Calculations on an O atom (bonded to 1 In and 2 Ga; 2.82 Å from the defect) at an O vacancy holding one H (charge +1; as H on metal; the missing O was bonded to 3 In and 1 Zn; nearest metals Zn at 2.1 Å, In at 2.1 Å, In at 2.6 Å, In at 2.8 Å and Ga at 3.0 Å) in amorphous InGaZnO4 with LAK on r²SCAN geometries (remark: such values missed their lab check; a learned potential made the glass; the structure isn't a minimum in HSE06) yield an electric quadrupole coupling constant C_Q of the O-17 nucleus of 5.10 MHz.